DFT results

r²SCAN+rVV10 gives a free-standing (001) film of 6 cation layers cut from monoclinic (P21/c) ZrO2 (in-plane lattice relaxed, with areas as cut, bare) (remark: this method missed its lab check; the film left that phase as it relaxed, and what it became depends on the search) a deviation of the cation interplanar spacing d_1,2 from its bulk value (planes indexed from the surface, averaged over the two film surfaces) of -6.3 %, a deviation of the cation interplanar spacing d_2,3 from its bulk value (planes indexed from the surface, averaged over the two film surfaces) of 9.8 % and a deviation of the cation interplanar spacing d_3,4 from its bulk value (planes indexed from the surface, averaged over the two film surfaces) of -6.9 %. r²SCAN+rVV10 predicts that a free-standing (101) film of 8 cation layers cut from polar orthorhombic (Pca21) Hf0.5Zr0.5O2 (polar axis c, Hf and Zr in alternate planes, with 2 H2O taken up on each face per 37 Å² cell) (remark: not checked against measurements; it may have no barrier to the lower form; only metastable) has a cation interlayer relaxation Δd_1,2 vs. bulk (counted from the P+ surface) of -14.8 %, a cation interlayer relaxation Δd_2,3 vs. bulk (counted from the P+ surface) of 5.0 %, a cation interlayer relaxation Δd_3,4 vs. bulk (counted from the P+ surface) of -0.9 %, a cation interlayer relaxation Δd_4,5 vs. bulk (counted from the P+ surface) of 1.6 %, a cation interlayer relaxation Δd_5,6 vs. bulk (counted from the P+ surface) of 0.9 % and a cation interlayer relaxation Δd_6,7 vs. bulk (counted from the P+ surface) of 1.5 %.